| crystal | system | theory | remark | result |
|---|---|---|---|---|
| amorphous Al2O3 with 7.2 OH per nm² | reaction [C2H3O2]* + Mo(CO)6 → [C2H3O2]Mo(CO)5* + CO at a full inhibitor layer of acetic acid (bound by AcOH + OH* → C2H3O2* + H2O; 5.4 per nm²), less one molecule per cell,, 1.11 nm² cell, gas at 10 Pa | transition-state theory on ωB97M-V//r2SCAN+rVV10 | not checked against measurements; one patch of a glass that a learned potential made; the reference layer relaxed to a lower form; the slab has a lower form; with estimated vibrations | log10 of the net rate per site in s⁻¹ at 150 °C, for this reaction in the absence of competing ones -7.4; log10 of the net rate per site in s⁻¹ at 250 °C, for this reaction in the absence of competing ones -6.1; log10 of the net rate per site in s⁻¹ at 350 °C, for this reaction in the absence of competing ones -5.1 |
| a-SiO₂ with an OH site density of 4.1 sites/nm² | reaction Ru(PhEt)(Et-chd) → Ru(PhEt)* + Et-chd (Ru(PhEt)(Et-chd) = (1-ethyl-1,4-cyclohexadiene)(ethylbenzene)ruthenium) at a full inhibitor layer of trimethoxy(propyl)silane (bound by Si(nPr)(OMe)3 + H* → SiC5H13O2* + CH4O; 2.8 per nm²), 1.45 nm² supercell, gas pressure 10 Pa | transition-state theory on optB88-vdW//r2SCAN+rVV10 | not checked against measurements; crowded by its periodic images; from a constrained structure, not a true saddle; one patch of a glass that a learned potential made; the final products' energy is unknown; the slab has a lower form; with estimated vibrations | log10 of the net rate per site in s⁻¹ at 150 °C, for this reaction in the absence of competing ones -62.7; log10 of the net rate per site in s⁻¹ at 250 °C, for this reaction in the absence of competing ones -51.1; log10 of the net rate per site in s⁻¹ at 350 °C, for this reaction in the absence of competing ones -43.2 |
| W(110) with a (2×1) overlayer of 0.5 ML O in threefold hollow sites | reaction aniline → C6H6N* + H* (by C-H scission, with the H going to the surface's O), 1.13 nm² supercell, gas pressure 10 Pa | transition-state theory on r2SCAN+rVV10 | this method missed its lab check on sticking probabilities; the product can fall back, so it assumes a further step that takes 1 s; with estimated vibrations | log10 of the net rate per site in s⁻¹ at 150 °C, for this reaction in the absence of competing ones -11.3; log10 of the net rate per site in s⁻¹ at 250 °C, for this reaction in the absence of competing ones -11.1; log10 of the net rate per site in s⁻¹ at 350 °C, for this reaction in the absence of competing ones -11.6; log10 of the net rate per site in s⁻¹ at 450 °C, for this reaction in the absence of competing ones -12.0 |
| bare Ru(0001) surface | reaction Ru(tmm)(CO)3 → Ru(tmm)(CO)2* + CO* (Ru(tmm)(CO)3 = tricarbonyl(trimethylenemethane)ruthenium) at a full inhibitor layer of bis(dimethylamino)dimethylsilane (bound by SiMe2(NMe2)2 → SiC6H17N2* + ½ H2; 1.9 per nm²), less one molecule per cell,, 1.57 nm² supercell, gas pressure 10 Pa | transition-state theory on optB88-vdW//r2SCAN+rVV10 | not checked against measurements; from a constrained structure, not a true saddle; the product can fall back, so it assumes a further step that takes 1 s; with estimated vibrations | log10 of the net rate per site in s⁻¹ at 150 °C, for this reaction in the absence of competing ones 3.0; log10 of the net rate per site in s⁻¹ at 250 °C, for this reaction in the absence of competing ones 2.4; log10 of the net rate per site in s⁻¹ at 350 °C, for this reaction in the absence of competing ones 2.1 |
| bare Mo(110) surface | reaction Mo(CO)6 → Mo(CO)5* + CO* at a full inhibitor layer of HCOOH (bound by HCOOH → CHO2* + ½ H2; 7.2 per nm²), 1.54 nm² supercell, gas pressure 10 Pa | transition-state theory on optB88-vdW//r2SCAN+rVV10 | not checked against measurements; the inhibitors move aside, over an unknown barrier; with estimated vibrations | log10 of the net rate per site in s⁻¹ at 150 °C, for this reaction in the absence of competing ones -35.9; log10 of the net rate per site in s⁻¹ at 250 °C, for this reaction in the absence of competing ones -29.8; log10 of the net rate per site in s⁻¹ at 350 °C, for this reaction in the absence of competing ones -25.5 |
| amorphous Si₃N₄ film surface with NH₂ and NH site densities of 4.3 and 4.3 nm⁻², respectively | reaction N-H* + Hf(NMe2)4 → N-Hf(NMe2)3* + HNMe2 (Hf(NMe2)4 = tetrakis(dimethylamido)hafnium) at a full inhibitor layer of dichlorodimethylsilane (bound by SiMe2Cl2 + H* → SiC2H6Cl* + HCl; 2.6 per nm²), 1.16 nm² supercell, gas pressure 10 Pa | transition-state theory on ωB97M-V//r2SCAN+rVV10 | not checked against measurements; its edge-sharing tetrahedra may be unusually reactive; one patch of a glass that a learned potential made; the slab has a lower form; with estimated vibrations | log10 of the net rate per site in s⁻¹ at 150 °C, for this reaction in the absence of competing ones -16.4; log10 of the net rate per site in s⁻¹ at 250 °C, for this reaction in the absence of competing ones -14.5; log10 of the net rate per site in s⁻¹ at 350 °C, for this reaction in the absence of competing ones -13.3 |
| amorphous HfO2 with 6.7 OH per nm² | reaction C6H13S* + H2O → HexSH + OH* at a full inhibitor layer of hexanethiol (bound by HexSH + OH* → C6H13S* + H2O; 4.2 per nm²), 1.19 nm² cell, gas at 10 Pa | transition-state theory on rev-vdW-DF2//r2SCAN+rVV10 | r2SCAN+rVV10 missed its lab check on layers' densities and losses; one patch of a glass that a learned potential made; the loss may only thin the layer | log10 of the net rate per site in s⁻¹ at 150 °C, for this reaction in the absence of competing ones -2.8; log10 of the net rate per site in s⁻¹ at 250 °C, for this reaction in the absence of competing ones -1.9; log10 of the net rate per site in s⁻¹ at 350 °C, for this reaction in the absence of competing ones -1.3; log10 of the net rate per site in s⁻¹ at 450 °C, for this reaction in the absence of competing ones -0.9 |
| bare TiN(100) | reaction [C5H7O2]* + Mo(NtBu)2(NMe2)2 → NMe2* + [C5H7O2]Mo(NtBu)2(NMe2)* (Mo(NtBu)2(NMe2)2 = bis(tert-butylimido)bis(dimethylamido)molybdenum) at a full inhibitor layer of acetylacetone (enol) (bound by Hacac → C5H7O2* + ½ H2; 3.4 per nm²), less one molecule per cell,, 1.78 nm² cell, gas at 10 Pa | transition-state theory on optB88-vdW//r2SCAN+rVV10 | not checked against measurements; an unconfirmed saddle; other bonds change too; with estimated vibrations | log10 of the net rate per site in s⁻¹ at 150 °C, for this reaction in the absence of competing ones -30.6; log10 of the net rate per site in s⁻¹ at 250 °C, for this reaction in the absence of competing ones -26.1; log10 of the net rate per site in s⁻¹ at 350 °C, for this reaction in the absence of competing ones -23.1 |
| bare Cu(111) surface | reaction [C4H10O3P]* + MoO2Cl2 → Cl* + [C4H10O3P]MoO2Cl* at a full inhibitor layer of butylphosphonic acid (bound by BuPO3H2 → PC4H10O3* + ½ H2; 5.4 per nm²), less one molecule per cell,, 1.48 nm² supercell, gas pressure 10 Pa | transition-state theory on optB88-vdW//r2SCAN+rVV10 | not checked against measurements; from a constrained structure, not a true saddle; the product can fall back, so it assumes a further step that takes 1 s; the reference layer relaxed to a lower form; the top may be a constrained point on the way into the layer; with estimated vibrations | log10 of the net rate per site in s⁻¹ at 250 °C, for this reaction in the absence of competing ones -5.2; log10 of the net rate per site in s⁻¹ at 400 °C, for this reaction in the absence of competing ones -7.1; log10 of the net rate per site in s⁻¹ at 550 °C, for this reaction in the absence of competing ones -8.2 |